Calculated properties

* Cd3Be2STe4 (Cm): r2SCAN+rVV10 (remark: doubtful: it includes the strain energy of another functional's geometry) ΔH_f -0.5 eV per atom
* C6H10Cl4N4Sn (P-1): r2SCAN+D3(BJ) ΔH_f -0.3 eV per atom
* Ag5Cu3 (I4mm): r2SCAN+D3(BJ)-ATM density of states within about 0.2 eV of the Fermi energy 0.246 states/eV per atom
* Li2C2N2SeS (P1), P1 order with 56% unlike pairs: PBEsol (remark: doubtful: the cell isn't fully relaxed) average volume per atom 22 Å^3/atom
* LaYScAlO6 (R3), +1.6% biaxial strain in the (0001) plane, other dimensions held: PBEsol calculated electronic band gap 4.2 eV
* 1T-HfS2 (P-3m1): HSE12 calculated direct band gap 3.123 eV, directional harmonic mean hole mass ⟨1/m_h*⟩⁻¹ 0.788 m0
* GeGaBiSe (P3m1): rev-vdW-DF2 (remark: without LO-TO splitting) top zone-centre optical mode 265 cm^-1
* FeV2InN (P4/mmm): PBEsol (remark: without LO-TO splitting) top zone-centre optical mode 619 cm^-1
* Pb3CdSe4 (Amm2), at 1 GPa: HSE06 calculated electronic band gap 0.8 eV
* Ce2PdIn8 (P4/mmm), +1.5% uniaxial strain along [100]: r²SCAN net magnetization 0.2 μ_B/atom
* PtCu3 (Pm-3m), -3% uniaxial strain along [110]: MACE-MPA-0 (machine-learned potential) average volume per atom 13 Å^3/atom
* Ni12AlP3 (P4/mmm), at 12 GPa: HISS calculated electronic band gap 0.0 eV
* Ta5Ga2C3 (R-3m): PBEsol density of states within about 0.2 eV of the Fermi energy 0.234 states/eV per atom
* Co2Rh3NiAl6 (Pm): PBEsol+DMFT largest lasting magnetic moment of any d shell in the paramagnetic regime 0.260 μ_B, maximum instantaneous local moment of a d shell 1.350 μ_B, quasiparticle mass enhancement 1/Z 1.301
* Sn9Si7 (P3m1), at 6 GPa: r²SCAN change in cell volume -8.410 %
* TiRh4Zn2Ge (I4mm): SevenNet-l3i5 (machine-learned potential) ΔH_f -0.7 eV per atom
* Ca3In (Cmcm): PBEsol ΔH_f -0.3 eV per atom
* Co4Ag3 (R-3m), -1.5% uniaxial strain along [11-20]: PET-OMat-S (machine-learned potential) elastic strain energy 1.593 meV/atom, uniaxial stress (tension positive) -2.568 GPa
* Co2Ag2Cu3 (R3m), at 6 GPa: PBEsol average volume per atom 12 Å^3/atom
* Ag2Si3 (P63/mmc): PET-OMAD-S (machine-learned potential) c11 129.8 GPa, c12 66.84 GPa, c13 69.84 GPa, c33 98.34 GPa, c44 -1.10 GPa
* tetragonal plumbous oxide, +2.25% shear strain between [100] and [001]: TASK conduction-band effective mass 0.36 m0
* HfMo2Se4Te2 (Cm): rVV10 density of states within about 0.2 eV of the Fermi energy 0.492 states/eV per atom
* MnGeBr4 (C2/m), on the lattice of MnGeCl4: HSE06 highest spin magnetic moment among all atomic sites 4.599 μ_B
* SnPd4In (Cmmm): PBEsol ΔH_f -0.5 eV per atom
* TaRuCu4 (F-43m): LAK (remark: doubtful: it includes the strain energy of another functional's geometry) ΔH_f 0.0 eV per atom
* C10H10F6IN2P (C2/m): SOGGA calculated direct band gap 3.454 eV
* MoNb5Co4Ni2 (Imm2): PBEsol ρ_calc 9.251 g/cc, mean nearest-neighbour distance 2.473 Å, lattice constant a 4.218 Å, unit-cell parameter b 12.06 Å, c-axis length 6.446 Å, mean bond length between the Mo site and its 8 nearest neighbours 2.433 Å
* C30H20 (P-1), at 1 GPa: rVV10 (remark: doubtful) directional harmonic mean hole mass ⟨1/m_h*⟩⁻¹ 5.585 m0
* MnNi5Ga4 (P4/mmm), at 20 GPa: LAK density of states within about 0.2 eV of the Fermi energy 0.445 states/eV per atom, spin polarization around the Fermi energy -19.04 %, highest spin magnetic moment among all atomic sites 3.747 μ_B
* Sc2FeGa4Sn2 (I4/mmm): PBEsol minimum optical phonon frequency ω_min at the Γ point (imaginary modes negative) 56.83 cm^-1
* Cs4RbKSb2 (P-6m2): PBEsol calculated electronic band gap 0.2 eV
* C8H4As2 (P21/c), at 4 GPa: HSE06+D3 calculated direct band gap 1.457 eV